Computed values

Task: estimate the r²SCAN+U result for AuHfTiO5 (P-1).
Answer: volume 12.3 Å³/atom

Task: estimate the r²SCAN+rVV10 result for AgCuSF6 (No. 1).
Answer: volume 13.3 Å³/atom

Q: What does r²SCAN+rVV10 give for Al2SnO4 (No. 14) (nonmagnetic calculation)?
A: The volume is 11.2 Å³/atom.

Task: estimate the DFT-r2SCAN result for Fe2Pd3 (No. 63).
Answer: volume 14.2 Å³/atom